Calculated properties

Formula  Theory  C-C distance in the transition state (breaking bond) [Å]  Magnitude of the transition state's imaginary frequency (rigid slab) [cm-1]  Net Bader charge on the adsorbate in the transition state [e]  Zero-point correction to the forward barrier [eV]
C2H2 fragmentation from the adsorbed state to give 2 CH* on Si-terminated, (210)-oriented HfSi (cell edges b < c < a)  rev-vdW-DF2  2.31  314  -2.35  -0.11
ring opening of adsorbed cyclo[CCCHCHCCHCHCH] to CHCHCCCHCHCCH* on Rh(100)  rev-vdW-DF2  1.91  550  -0.72  -0.12
splitting of CH2CH* into CH2* and CH* on the Ni2Al3(10-11) surface with aluminum as the outermost layer  rev-vdW-DF2  2.40  317  -2.69  -0.09
the reaction cyclo[CCCHCHCH]* → CCHCHCHC* on Ir(100)  rev-vdW-DF2  2.06  558  -0.40  -0.08